Computed values

At the optB86b-vdW level, Cd2MnICl5 in Cm, No. 8 (remark: doubtful: it includes the strain energy of another functional's geometry) shows a formation energy from the elements of -1.2 eV per atom.
At the SG4 level, Mg2Hg4Se5Te in P3m1, No. 156 shows a formation energy from the elements of -0.5 eV per atom.
According to SevenNet-0+D3(BJ) (machine-learned potential), Ba2CN2Br2 in C2/m has a formation energy from the elements of -1.7 eV per atom.
At the SevenNet-l3i5 (machine-learned potential) level, K3BrI2 in P-3m1 shows a formation energy from the elements of -1.7 eV per atom.
At the AM05 level, BaRhGa3 in I4mm, No. 107 (remark: doubtful: it includes the strain energy of another functional's geometry) shows a formation energy from the elements of -0.5 eV per atom.
According to r2SCAN+D3(BJ), ordered SrTe0.25Se0.75 in R-3m, No. 166 has a formation energy from the elements of -2.3 eV per atom.
In experiments on SiP (Cmc21), the formation enthalpy is -61.9 kJ/mol (298 K). According to RPA@r2SCAN, SiP in R3m has a formation energy from the elements of -0.2 eV per atom.
At the DFT-r2SCAN level, Pt3Ni2Cd in P4/mmm, No. 123 (remark: doubtful) shows a formation energy from the elements of -0.2 eV per atom.
According to optB88-vdW, MgIrP in P-6m2, No. 187 has a formation energy from the elements of -0.5 eV per atom.
Experiment gives TiSi (Pnma) a formation enthalpy of -39.2 kcal/mol (orthorhombic). At the RPA@r2SCAN level, FeB-type TiSi shows a formation energy from the elements of -0.7 eV per atom.
At the RPA@r2SCAN level, HfSnO4 in Cmmm, No. 65 shows a formation energy from the elements of -2.8 eV per atom.
At the LDA+SOC level, TaVCN in Imm2, No. 44 (remark: doubtful: it includes the strain energy of another functional's geometry) shows a formation energy from the elements of -0.8 eV per atom.
According to PET-MAD-S 1.6 (machine-learned potential), ordered Au3Ta0.5Nb0.5S4 in P-4m2, No. 115 has a formation energy from the elements of -0.4 eV per atom.
At the TM level, Y2ZrInN in P4/mmm, No. 123 shows a formation energy from the elements of -1.0 eV per atom.
At the r2SCAN+rVV10 level, Al2CO in I-42d, No. 122 (remark: doubtful: it includes the strain energy of another functional's geometry) shows a formation energy from the elements of -1.5 eV per atom.
At the PET-MAD-S 1.6 (machine-learned potential) level, ZnC4H4Se2S2 in C2, No. 5 shows a formation energy from the elements of 0.0 eV per atom.